Computed values

HSE06 on r2SCAN geometries predicts that an O atom (neighbours Ga at 1.83 Å (which has 4 O), Ga at 1.88 Å (3 O), Zn at 2.00 Å (4 O); 3.03 Å from the defect) at an O vacancy holding one H (charge 0; as H on metal; the missing O was bonded to 1 In and 2 Ga; nearest metals Ga at 1.7 Å, In at 2.2 Å, Ga at 2.8 Å, Ga at 2.8 Å and Ga at 3.3 Å) in amorphous indium gallium zinc oxide with an atomic ratio of In:Ga:Zn = 1:3:2 (remark: not checked against measurements; a learned potential made the glass; this form is never the stable one in HSE06) has a ¹⁷O isotropic hyperfine coupling constant of -71.4 MHz, a smallest-magnitude ¹⁷O A-tensor principal component of -59.7 MHz, an intermediate-magnitude principal value of the ¹⁷O hyperfine tensor of -60.1 MHz and a ¹⁷O hyperfine tensor eigenvalue of greatest magnitude of -94.3 MHz.
DFT (r2SCAN) gives an O atom (neighbours Zn at 1.87 Å (which has 2 O), Zn at 1.89 Å (4 O), Zn at 1.89 Å (4 O); 5.05 Å from the defect) at an O vacancy holding one H (charge 0; as H on metal; the missing O was bonded to 2 Ga and 1 Zn; nearest metals Ga at 1.7 Å, Zn at 2.0 Å, Ga at 2.9 Å, Zn at 3.0 Å and Zn at 3.3 Å) in a-GaZnO (Ga:Zn = 1:5) (remark: not checked against measurements; a learned potential made the glass; it may ionize in a larger cell; this form is never the stable one in HSE06) a ¹⁷O isotropic hyperfine coupling constant of -55.6 MHz, a smallest-magnitude ¹⁷O A-tensor principal component of -49.7 MHz, an intermediate-magnitude principal value of the ¹⁷O hyperfine tensor of -50.0 MHz and a ¹⁷O hyperfine tensor eigenvalue of greatest magnitude of -67.1 MHz.
LAK on r2SCAN geometries gives an O atom (neighbours Ga at 1.84 Å (which has 4 O), Zn at 1.97 Å (4 O), Zn at 2.02 Å (3 O), Zn at 2.18 Å (4 O); 2.63 Å from the defect) at an O vacancy holding one H (charge 0; as H on metal; the missing O was bonded to 1 Ga and 3 Zn; nearest metals Zn at 1.7 Å, Zn at 2.0 Å, Ga at 2.2 Å, Zn at 2.7 Å and Zn at 3.0 Å) in a-GaZnO (Ga:Zn = 1:1) (remark: not checked against measurements; a learned potential made the glass; it may ionize in a larger cell; this form is never the stable one in HSE06) a ¹⁷O isotropic hyperfine coupling constant of -96.0 MHz, a smallest-magnitude ¹⁷O A-tensor principal component of -88.0 MHz, an intermediate-magnitude principal value of the ¹⁷O hyperfine tensor of -88.0 MHz and a ¹⁷O hyperfine tensor eigenvalue of greatest magnitude of -112 MHz.
HSE06 on r2SCAN geometries predicts that an O atom (neighbours Ga at 1.84 Å (which has 4 O), Ga at 1.87 Å (3 O), Zn at 1.94 Å (5 O); 3.18 Å from the defect) at an O vacancy holding one H (charge 0; as H on metal; the missing O was bonded to 1 Ga and 3 Zn; nearest metals Zn at 1.7 Å, Zn at 1.9 Å, Ga at 2.1 Å, Zn at 2.2 Å and In at 3.4 Å) in amorphous InGaZnO4 (remark: not checked against measurements; a learned potential made the glass; it may ionize in a larger cell; this form is never the stable one in HSE06) has a ¹⁷O isotropic hyperfine coupling constant of -40.2 MHz, a smallest-magnitude ¹⁷O A-tensor principal component of -27.7 MHz, an intermediate-magnitude principal value of the ¹⁷O hyperfine tensor of -28.2 MHz and a ¹⁷O hyperfine tensor eigenvalue of greatest magnitude of -64.7 MHz.
HSE06 on r2SCAN geometries gives an O atom (neighbours Zn at 1.89 Å (which has 3 O), Zn at 1.99 Å (4 O), In at 2.22 Å (4 O), In at 2.35 Å (6 O); 2.11 Å from the defect) at an O vacancy with one H 3.6 Å away (charge 0; as H on metal; the missing O was bonded to 2 In and 2 Zn; the metals nearest to the vacant site are In at 1.9 Å, In at 2.2 Å, Zn at 2.3 Å, Zn at 2.5 Å and In at 3.5 Å) in amorphous In-Ga-Zn oxide (In:Ga:Zn = 1:1:4) (remark: not checked against measurements; a learned potential made the glass; it may ionize in a larger cell; this form is never the stable one in HSE06) a ¹⁷O isotropic hyperfine coupling constant of -42.5 MHz, a smallest-magnitude ¹⁷O A-tensor principal component of -30.3 MHz, an intermediate-magnitude principal value of the ¹⁷O hyperfine tensor of -30.6 MHz and a ¹⁷O hyperfine tensor eigenvalue of greatest magnitude of -66.6 MHz.
LAK on r2SCAN geometries predicts that an O atom (neighbours Ga at 1.86 Å (which has 5 O), Ga at 1.87 Å (3 O), Ga at 1.87 Å (4 O); 2.99 Å from the defect) at an O vacancy with one H 2.3 Å away (charge 0; as H on metal; the missing O was bonded to 3 Ga; the metals nearest to the vacant site are Ga at 1.8 Å, Ga at 2.0 Å, Ga at 2.2 Å, Ga at 3.1 Å and Zn at 3.4 Å) in a-GaZnO (Ga:Zn = 5:1) (remark: not checked against measurements; a learned potential made the glass; this form is never the stable one in HSE06) has a ¹⁷O isotropic hyperfine coupling constant of -52.2 MHz, a smallest-magnitude ¹⁷O A-tensor principal component of -44.5 MHz, an intermediate-magnitude principal value of the ¹⁷O hyperfine tensor of -44.9 MHz and a ¹⁷O hyperfine tensor eigenvalue of greatest magnitude of -67.2 MHz.
DFT (r2SCAN) gives an O atom (neighbours Zn at 1.98 Å (which has 4 O), Zn at 2.05 Å (4 O), In at 2.09 Å (4 O), In at 2.25 Å (6 O); 1.72 Å from the defect) at an O vacancy holding one H (charge 0; as H on metal; the missing O was bonded to 2 In and 2 Zn; nearest metals In at 2.0 Å, Zn at 2.1 Å, Zn at 2.3 Å, In at 2.6 Å and Zn at 2.7 Å) in a-InZnO (In:Zn = 1:3) (remark: not checked against measurements; a learned potential made the glass; it may ionize in a larger cell; this form is never the stable one in HSE06) a ¹⁷O isotropic hyperfine coupling constant of -60.7 MHz, a smallest-magnitude ¹⁷O A-tensor principal component of -50.9 MHz, an intermediate-magnitude principal value of the ¹⁷O hyperfine tensor of -51.1 MHz and a ¹⁷O hyperfine tensor eigenvalue of greatest magnitude of -80.0 MHz.
DFT (r2SCAN) predicts that an O atom (neighbours Ga at 1.86 Å (which has 3 O), Zn at 2.00 Å (4 O), Zn at 2.05 Å (5 O), In at 2.13 Å (5 O); 3.58 Å from the defect) at an O vacancy holding one H (charge 0; as H on metal; the missing O was bonded to 1 In and 2 Ga; nearest metals Ga at 1.7 Å, Ga at 1.9 Å, In at 2.4 Å, Ga at 3.4 Å and Zn at 3.5 Å) in amorphous indium gallium zinc oxide with an atomic ratio of In:Ga:Zn = 1:4:1 (remark: not checked against measurements; a learned potential made the glass; it may ionize in a larger cell; this form is never the stable one in HSE06) has a ¹⁷O isotropic hyperfine coupling constant of -73.3 MHz, a smallest-magnitude ¹⁷O A-tensor principal component of -64.3 MHz, an intermediate-magnitude principal value of the ¹⁷O hyperfine tensor of -64.7 MHz and a ¹⁷O hyperfine tensor eigenvalue of greatest magnitude of -90.9 MHz.
HSE06 on r2SCAN geometries predicts that an O atom (neighbours Ga at 1.85 Å (which has 4 O), In at 2.09 Å (5 O), In at 2.21 Å (5 O); 2.16 Å from the defect) at an O vacancy (charge +1; the missing O was bonded to 1 In and 2 Ga; nearest metals Ga at 1.8 Å, In at 2.0 Å, Ga at 2.2 Å, Zn at 3.0 Å and In at 3.2 Å) in amorphous indium gallium zinc oxide with an atomic ratio of In:Ga:Zn = 2:3:1 (remark: not checked against measurements; a learned potential made the glass; this form is never the stable one in HSE06) has a ¹⁷O isotropic hyperfine coupling constant of -54.7 MHz, a smallest-magnitude ¹⁷O A-tensor principal component of -42.7 MHz, an intermediate-magnitude principal value of the ¹⁷O hyperfine tensor of -42.9 MHz and a ¹⁷O hyperfine tensor eigenvalue of greatest magnitude of -78.4 MHz.
DFT (r2SCAN) predicts that an O atom (neighbours Ga at 1.90 Å (which has 4 O), In at 2.21 Å (5 O), In at 2.21 Å (6 O), In at 2.44 Å (4 O); 3.49 Å from the defect) at an O vacancy holding one H (charge 0; as H on metal; the missing O was bonded to 1 In and 2 Ga; nearest metals Ga at 1.7 Å, In at 2.1 Å, Ga at 2.4 Å, In at 3.0 Å and Ga at 3.6 Å) in a-InGaO (In:Ga = 1:2) (remark: not checked against measurements; a learned potential made the glass; it may ionize in a larger cell; this form is never the stable one in HSE06) has a ¹⁷O isotropic hyperfine coupling constant of -121 MHz, a smallest-magnitude ¹⁷O A-tensor principal component of -106 MHz, an intermediate-magnitude principal value of the ¹⁷O hyperfine tensor of -107 MHz and a ¹⁷O hyperfine tensor eigenvalue of greatest magnitude of -149 MHz.
HSE06 on r2SCAN geometries gives an O atom (neighbours Zn at 1.99 Å (which has 4 O), Zn at 2.00 Å (5 O), Zn at 2.02 Å (5 O), In at 2.09 Å (2 O); 3.21 Å from the defect) at an O vacancy holding one H (charge 0; as H on metal; the missing O was bonded to 2 In and 2 Zn; nearest metals In at 1.6 Å, In at 2.1 Å, Zn at 2.3 Å, Zn at 3.1 Å and Zn at 3.5 Å) in amorphous indium gallium zinc oxide with an atomic ratio of In:Ga:Zn = 5:1:6 (remark: not checked against measurements; a learned potential made the glass; it may ionize in a larger cell; this form is never the stable one in HSE06) a ¹⁷O isotropic hyperfine coupling constant of -51.9 MHz, a smallest-magnitude ¹⁷O A-tensor principal component of -39.5 MHz, an intermediate-magnitude principal value of the ¹⁷O hyperfine tensor of -39.8 MHz and a ¹⁷O hyperfine tensor eigenvalue of greatest magnitude of -76.3 MHz.